First-principles data

DFT-r2SCAN predicts that tungsten on the Ni sublattice at the Σ3 (111)[1-10] symmetric tilt grain boundary in NiAl with the CsCl structure (boundary loaded with 1.76 solute atoms per nm²) has a nearest-neighbour W–Al spacing (minimum) of 2.56 Å, a nearest-neighbour W–Ni spacing (minimum) of 2.73 Å, a tungsten solute charge by Bader partitioning of -2.77 e and an additional expansion perpendicular to the boundary plane vs. the clean boundary of 0.07 Å.